Calculations on Al₃SbTe₃ (Cm) with r²SCAN+rVV10 yield a net moment of 0.0 μB per atom.